Simulation summary

At the r²SCAN level, tetragonal Ga2GeSe (space group I-42d, tetragonal) shows a relative total energy ΔE in the α-NaFeO2 structure of 289 meV per atom.